DFT results

RPBE//rev-vdW-DF2 predicts that cyclo[C(CH2CH3)(O)CCHCHCHCH] adsorbed on Mo(321) (remark: the same calculation in rev-vdW-DF2 missed its lab check) has an E_f [CH4(g)/H2O(g)/H2(g) reference] of 8.47 eV.

PBEsol ΔSCF on r²SCAN geometries gives the gold interstitial in sapphire (aluminum(III) oxide) (charge +1, atom: O with 3 Al at 1.77 to 1.87 Å, 1 Au at 2.03 Å and 1 O at 2.29 Å, 2.0 Å from the defect) (remark: such values missed their lab check) an EB(O 1s) − EB(O 1s, perfect crystal) of -0.33 eV.

DFT-PBEsol gives the band of the Ge-Cl stretch of Cl bonded to Ge (one mode per cell) at the reacting site before the step H(g) + Cl* → HCl(g) (at a surface Ge atom next to Ge) on Cl-covered Si(001)-2×1 (2.4 nm² cell) (remark: not checked against measurements; rough, from few k-points) an integrated IR absorption intensity per cell, summed over both in-plane polarisations of 21 km/mol.

r²SCAN-D4/SMD//B3LYP-D4 gives aqueous-phase Ge–F hydrolysis of Ge(OH)3-F by H2O (in neat water with 3 additional explicit waters, associative route) (remark: this method missed its lab check; the change with temperature is unreliable) a log10 of the per-bond transition state theory rate in s⁻¹ at 80 °C in pure H2O of 7.2 and a log10 of the per-bond transition state theory rate in s⁻¹ at 160 °C in pure H2O of 6.7.

DFT-r2SCAN gives a 3C-SiC crystal (F-43m) with 3.0×10²¹ indium atoms per cubic centimeter incorporated on 6.25% of its carbon sites (periodic dopants in the neutral charge state, lattice vectors of the r2SCAN-relaxed undoped host, spin-orbit effects omitted) (remark: not checked against measurements; the valence band edge is ill-defined) a calculated mean energy of the lowest impurity band in the gap (above the valence band edge) of 1.10 eV, a calculated bottom of the lowest impurity band in the gap (above the valence band edge) of 0.89 eV, a calculated top of the lowest impurity band in the gap (above the valence band edge) of 1.59 eV, a filling of the lowest impurity band in the gap of 100 %, a share on In of the lowest impurity band in the gap of 31 % and a share on In's neighbors of the lowest impurity band in the gap of 27 %.

rev-vdW-DF2 gives interstitial sulfur just below the aluminum (111) surface (2.0 × 10¹⁴ S atoms/cm², most stable position in the 2.15–4.3 Å depth range) (remark: a host atom moved far off its site) a largest shift in a host atom's position of 1.26 Å and a lattice distortion energy of the host of 2.64 eV.

r²SCAN+rVV10 predicts that the etch step (*NH)2(*O)SiF + HCl(g) → (*NH)(*O)SiClF···*NH2 (HCl adding across the Si-N back bond; NH in place of two of the site's O neighbours) on α-cristobalite SiO2(101) with 4.9 single silanols per nm² (1.63 nm² cell) has a bond length of the newly formed Si–Cl bond in the product state of 2.22 Å and a bond length of the newly formed N–H bond in the product state of 1.02 Å.

RPBE//rev-vdW-DF2 predicts that adsorbed AlH(CH3)Cl on Al/Ni-terminated NiAl(110) (remark: the same calculation in rev-vdW-DF2 missed its lab check) has a binding energy to the surface (negative if bound) of -1.19 eV and a formation energy (reference phases: Al(s), CH4(g), HCl(g), H2(g)) of -1.18 eV.

r²SCAN+rVV10 predicts that antipolar orthorhombic (Pbca) HfO2 with Al on 6.25% of the cation sites and compensating vacancies on 1.56% of the O sites, with the dopants filling adjacent cation planes in turn, normal to the polar phase's c axis (relaxed lattice, Hf30Al2O63 simulation cell) (remark: not checked against measurements) has an energy above the polar orthorhombic phase (Pca2_1) of -6.2 meV per formula unit.

optB88-vdW//rev-vdW-DF2 gives *CH3CH2OH → *CH2CH2OH + *H on CO*-precovered Rh(111), 9.9 CO* nm⁻² (surface cell area 1.01 nm²) (remark: the same calculation in rev-vdW-DF2 missed its lab check on clean surfaces' barriers; any barrier to entering the layer is left out) an apparent activation barrier, referenced to the gas-phase reactant of 0.32 eV.

transition-state theory with Eckart tunneling on ωB97M-V//ωB97X-D3(BJ) predicts that NbF5 + CH3CH(CH3)OH → Nb(CH3CH(CH3)O)F4 + HF (protonolysis, gas phase) (remark: this method missed its lab check on rates; overstated, as the saddle lies below the reactants) has a log₁₀ of the rate coefficient in cm³ molecule⁻¹ s⁻¹ at 100 °C in the high-pressure limit of -14.1, a log₁₀ of the rate coefficient in cm³ molecule⁻¹ s⁻¹ at 200 °C in the high-pressure limit of -14.3, a log₁₀ of the rate coefficient in cm³ molecule⁻¹ s⁻¹ at 300 °C in the high-pressure limit of -14.4 and a log₁₀ of the rate coefficient in cm³ molecule⁻¹ s⁻¹ at 400 °C in the high-pressure limit of -14.5.

PBEsol on rescaled r²SCAN geometries (VASP) predicts that Nb on Al's site at the antiphase boundary on (111) in Al3Sc (space group Pm-3m) (with a shift of 1/2[1-10], relative to its site in the bulk) (remark: not checked against measurements) has a site energy ΔE with a coordination shell of 8 Al and 4 Sc, 1.1 Å from the central plane of the planar defect of -0.146 eV and a site energy ΔE with a coordination shell of 9 Al and 3 Sc, 1.1 Å from the central plane of the planar defect of -1.317 eV.